{"formula": "PtSr3Zn2", "sg": "Pnma, no. 62", "case": "neutral Pt vacancy defect (VPt)", "xc": "r²SCAN", "change of the net moment by a vacancy [μB]": 0.17}
{"formula": "perovskite gadolinium scandate", "case": "neutral Gd vacancy defect (VGd)", "xc": "r²SCAN", "change of the net moment by a vacancy [μB]": 6}
{"formula": "C2GaTi3 MAX phase", "case": "neutral Ga vacancy defect (VGa)", "xc": "r²SCAN", "change of the net moment by a vacancy [μB]": 0.00}
{"formula": "delafossite silver indium oxide", "sg": "R-3m, no. 166", "case": "neutral O vacancy defect (VO)", "xc": "HSE", "change of the net moment by a vacancy [μB]": 0.00}
{"formula": "HgCd4Te5", "sg": "I-4", "case": "neutral Cd vacancy", "xc": "r2SCAN+rVV10", "change of the net moment by a vacancy [μB]": 0.00}
{"formula": "CoLi2O8Sn3", "sg": "R-3m, no. 166", "case": "neutral O vacancy defect (VO)", "xc": "r²SCAN", "change of the net moment by a vacancy [μB]": 0.00}
{"formula": "Y4TiN5", "sg": "I4", "case": "neutral N vacancy", "xc": "r²SCAN", "change of the net moment by a vacancy [μB]": 0.00}
{"formula": "LiNbNiO4", "sg": "P4322, no. 95", "case": "neutral O vacancy defect (VO)", "xc": "r2SCAN+U", "change of the net moment by a vacancy [μB]": 0.00}